Within Boltzmann equation in r2SCAN, Li6MgTiN4 in P-43m (temperature: 300) is found to have an average lattice thermal conductivity at room temperature (r2SCAN) of 11.8 W/(m·K), a lattice thermal conductivity along the least conductive direction at room temperature (BTE, r2SCAN) of 11.82 W/(m·K), a max/min LTC anisotropy at room temperature (DFT-r2SCAN + BTE) of 1.00, a mean relative phonon linewidth at room temperature (BTE, r2SCAN) of 3.1 % and a coherence fraction κC/(κP + κC) at room temperature from r2SCAN BTE calculations of 8 %.
Within Boltzmann equation in r2SCAN, orthorhombic Ca2Si in Pnma is found to have an average lattice thermal conductivity at room temperature (r2SCAN) of 2.42 W/(m·K).
iridarsenite (iridium diarsenide) (temperature: 300) was studied in Boltzmann equation in r2SCAN, where its average lattice thermal conductivity at room temperature (r2SCAN) equals 29.2 W/(m·K).
Li2O2 in P-62m (temperature: 300) was studied in Boltzmann equation in r2SCAN, where its average lattice thermal conductivity at room temperature (r2SCAN) equals 7.95 W/(m·K), its lattice thermal conductivity along the least conductive direction at room temperature (BTE, r2SCAN) equals 6.75 W/(m·K), its max/min LTC anisotropy at room temperature (DFT-r2SCAN + BTE) equals 1.53, its mean relative phonon linewidth at room temperature (r2SCAN) equals 5.1 % and its coherence fraction κC/(κP + κC) at room temperature from r2SCAN BTE calculations equals 14 %.
ThNF (thorium nitride fluoride) in R-3m (temperature: 300) was studied in Boltzmann equation in r2SCAN, where its average lattice thermal conductivity at room temperature (r2SCAN) equals 8.4 W/(m·K).
Within Boltzmann equation in r2SCAN, LiCu2TaS4 in P-42m (temperature: 300) is found to have an average lattice thermal conductivity at room temperature (r2SCAN) of 5.1 W/(m·K), a lattice thermal conductivity along the least conductive direction at room temperature (BTE, r2SCAN) of 1.97 W/(m·K), a max/min LTC anisotropy at room temperature (DFT-r2SCAN + BTE) of 3.37, a mean relative phonon linewidth at room temperature (BTE, r2SCAN) of 3.4 % and a coherence fraction κC/(κP + κC) at room temperature from r2SCAN BTE calculations of 2 %.
Within Boltzmann equation in r2SCAN, Li2PbZrF8 in I-4 is found to have an average lattice thermal conductivity at room temperature (r2SCAN) of 1.34 W/(m·K).
YZn3N3 in P6_3/mmc (temperature: 300) was studied in Boltzmann equation in r2SCAN, where its average lattice thermal conductivity at room temperature (r2SCAN) equals 6.5 W/(m·K), its lattice thermal conductivity along the least conductive direction at room temperature (BTE, r2SCAN) equals 5.04 W/(m·K), its max/min LTC anisotropy at room temperature (DFT-r2SCAN + BTE) equals 1.42, its mean relative phonon linewidth at room temperature (BTE, r2SCAN) equals 2.6 % and its coherence fraction κC/(κP + κC) at room temperature from r2SCAN BTE calculations equals 5 %.